Simulation summary

Within hybrid DFT (HSE06), the (11-20) facet of GaIn$_{2}$P$_{2}$Sb [P3m1, #156] (8.5 Å thick film) is found to have a calculated lowest direct bandgap of 1.526 eV.
Within DFT (PBE), a sheet of Sb$_{2}$Te$_{3}$ [R-3m, #166] (3-layer-thick film) is found to have a calculated lowest direct bandgap of 0.274 eV.